Simulation summary

r2SCAN meta-GGA run on AuCo2Ti [P4/mmm] finished: μ0M = 0.23 T, DOS spin polarization at EF = -33 %
r2SCAN+rVV10 run on Ca2RbCl5 [Immm] finished: ⟨q_Bader⟩(Rb) = 0.88 e, ⟨q_Bader⟩(Ca) = 1.60 e, ⟨q_Bader⟩(Cl) = -0.82 e
r2SCAN meta-GGA run on Mg3Pd2In9 [Immm] finished: imaginary part of the dielectric constant due to interband transitions at 3 eV = 10, imaginary part of the dielectric constant due to interband transitions at 5 eV = 3.5
r2SCAN meta-GGA run on Cu3Pd2 [C2/m] finished: elastic shear modulus = 49.2 GPa, Young's modulus (Y) = 135 GPa, negative ratio of transverse to axial strain = 0.37, ρ = 10.3 g/cm³, inverse volume compressibility = 171 GPa, elastic anisotropy index Aᵁ = 1.8
r2SCAN meta-GGA run on CaCs2F4 [I4/mmm] finished: VB1–VB2 splitting = 0.00 eV
r2SCAN shifted to the HSE06 gap run on LiGeSbSe3 [P3m1] finished: theoretical absorption onset relative to the band gap = 0.18 eV, photon energy hν at the 10 per micron onset of direct absorption = 1.75 eV, direct optical absorption coefficient α at λ = 589 nm = 30 per μm, ideal PCE at 0.5 μm absorber thickness (direct transitions only) = 27.4 %
r2SCAN+rVV10 run on C18H26N2O10P2 [P-1] finished: Vzz at the P nucleus = 4.35 ×10²¹ V/m², asymmetry parameter η of the P EFG tensor = 0.39, Vzz at the N nucleus = 2.04 ×10²¹ V/m², asymmetry parameter η of the N EFG tensor = 0.45, absolute value of the nuclear quadrupole coupling constant of nitrogen = 1.01 MHz, max. NQR freq. (N) = 0.869 MHz
r2SCAN meta-GGA run on Fe2Ta2Y [I4/mmm] finished: Fe spin moment magnitude (with SOC) = 1.24 μB
r2SCAN+U run on VSc2MnO6 [P1] finished: average on-site plus induced spin moment μs per Mn = 5 μB, average on-site plus induced spin moment μs per V = 1 μB
r2SCAN meta-GGA run on Al4Mn [Cm] finished: cell volume per atom = 14.7 A^3/atom
r2SCAN+rVV10 run on Sc5Te4 [I4/m] finished: density of states at the Fermi energy including spin-orbit interaction = 0.69 per eV per atom
HSE06 hybrid DFT run on PdNb2Se2S4 [C2/m] finished: theoretical bandgap energy = 0.00 eV